First-principles data

Crystal & System & Theory & Remark & Result \\
\hline
monoclinic ZrO2 & N(O)–Ga(Zr), charge +3, spin 1/2, on the O site with 3 Zr at a mean 2.09 Å, about C1 symmetry, nucleus: Zr with 7 O at 2.07 to 2.31 Å, 3.26 Å from the atom with the most spin & DD-PBE0 on HSE06 geometries & the isotropic part lacks core polarization & ⁹¹Zr anisotropic hyperfine coupling constant b (A∥ = a + 2b) -3.33 MHz \\
amorphous In-Ga-Zn oxide (In:Ga:Zn = 2:1:3) & O atom (bonded to 1 In and 4 Zn at 1.90 to 2.25 Å), defect-free, quenched sample 4 & DFT-r2SCAN & such values missed their lab check; a learned potential made the glass; the sign means little, as η is near 1 & nuclear quadrupole coupling constant C_Q of ¹⁷O 1.11 MHz; η_Q 0.98 \\
a-In-Zn-O (cation ratio In:Zn = 1:1) & O atom (bonded to 2 In and 2 Zn; 3.40 Å from the defect) at an O vacancy with one H 2.2 Å away (charge -1; as H on metal; the missing O was bonded to 2 In and 1 Zn; the metals nearest to the vacant site are Zn at 1.7 Å, In at 1.7 Å, In at 1.9 Å, Zn at 3.1 Å and Zn at 3.5 Å) & HSE06 on r2SCAN geometries & such values missed their lab check; a learned potential made the glass; it may ionize in a larger cell; metals trap two of the electrons, and in HSE06 such forms are almost never as stable as charge +1 & nuclear quadrupole coupling constant C_Q of ¹⁷O -2.36 MHz \\
monoclinic HfO2 & Y(Hf)–C(O), charge 0, spin 1/2, on the O site with 3 Hf at a mean 2.08 Å, about C1 symmetry, nucleus: O with 3 Hf at 2.06 to 2.09 Å, 2.76 Å from the atom with the most spin & DFT-HSE06 & - & ¹⁷O A-tensor eigenvalue of smallest magnitude -8.33 MHz; ¹⁷O principal hyperfine coupling constant (middle by magnitude) -8.41 MHz; ¹⁷O A-tensor eigenvalue of largest magnitude -22.0 MHz; core-polarisation term of the isotropic ¹⁷O HFCC 3.51 MHz \\
H-covered diamond(110) & neutral P atom on C's site, 1.07 nm² cell & r2SCAN+rVV10 & a carrier lies partly on the slab's underside & Bader charge of P in the topmost layer 1.87 e; Bader charge of the P atom (in the top atomic layer, without that site's H) 1.67 e \\
vacuum-separated ZrO2 (100) slab containing 6 cation planes and constructed from the non-centrosymmetric orthorhombic structure (space group Pca2_1) & c as the polar axis, adsorbate-free 1×2 supercell of area 51 Å² containing 2 Lu_Zr and 1 V_O, dopants in the second cation layer from the surface & one-shot HSE06 on r2SCAN+rVV10 orbitals and geometries & not checked against measurements; the doped film is only metastable & solution energy of Lu taking up bixbyite Lu2O3 and giving off monoclinic ZrO2 0.460 eV per Lu \\
vacuum-separated HfO2 (111) slab containing 6 cation planes and constructed from the non-centrosymmetric orthorhombic structure (space group Pca2_1) & polar axis c, 1 OH⁻ on the positive face and 1 H⁺ on the negative face, with 2 Gd for Hf and 1 O vacancy per 45 Å² cell, dopants in the middle layers & LDA on r2SCAN+rVV10 geometries & not checked against measurements; the doped film is only metastable; sensitive to the arrangement of H; its sign can depend on which middle layer the dopants took & change in vacuum-level discontinuity on dopant incorporation (surface with positive polarization charge minus surface with negative polarization charge) 0.06 eV \\
InAs(110) surface without adsorbates & reaction N (adatom) + As (top layer) → N (top layer) + As (adatom) (incorporation of an adatom), surface supercell of 1.57 nm² & rev-vdW-DF2//r2SCAN+rVV10 & not checked against measurements; includes a rearrangement of the surface & E_incorp (negative if energetically favourable) -0.15 eV \\
transition structure for IrH2(NH2)(PF3)3 formation from IrH(PF3)3 and NH3 by gas-phase oxidative addition & via the spin-triplet route & ωB97X-D3(BJ) & - & imaginary frequency ν‡ (absolute value) 1372 cm⁻¹; q_Hirshfeld (first reactant fragment) -0.08 e; spin density summed over the first reactant's atoms 1.43 \\
CH3CH2OH* → CH3CH2O* + H* on Ir(111) with 1.9 hfac ligands per nm² preadsorbed & 1.61 nm² cell, hfac: hexafluoroacetylacetonate & harmonic transition-state theory on rev-vdW-DF2 & this method missed its lab check on clean surfaces' barriers; any barrier to entering the layer is left out & log10 of the reactive sticking coefficient at 300 °C, neglecting site blocking by the layer -2.6 \\
alpha-quartz SiO2 & S(O)–Hf(Si), charge +3, spin 1/2, about C1 symmetry, nucleus: S with 1 O at 1.58 Å and 1 Si at 2.34 Å, part of the defect and with the most spin & DD-PBE0 on HSE06 geometries & - & Voronoi atomic spin population ρ 0.750 electrons \\
β-Si3N4(0001) with 6.0 Si-H and 6.0 NH per nm² & Cl atom (bonded to Hf; one of 4 alike) of intact adsorbed HfCl4, areal coverage of 0.67 per square nanometer & r2SCAN+rVV10 & - & interatomic distance between bonded Cl and Hf atoms 2.31 Å; height above the topmost non-hydrogen atom of the adsorbate-free surface 2.7 Å \\